[r2SCAN meta-GGA] KLiP2O6 (C2/c): mean atoms-in-molecules (AIM) charge on K = 0.90 e, mean atoms-in-molecules (AIM) charge on Li = 0.91 e, mean atoms-in-molecules (AIM) charge on P = 3.86 e, mean atoms-in-molecules (AIM) charge on O = -1.59 e
[r2SCAN meta-GGA] K₄Sr(CN₂)₃ (No. 229): mean atoms-in-molecules (AIM) charge on K = 0.82 e, mean atoms-in-molecules (AIM) charge on Sr = 1.62 e, mean atoms-in-molecules (AIM) charge on C = 1.64 e, mean atoms-in-molecules (AIM) charge on N = -1.64 e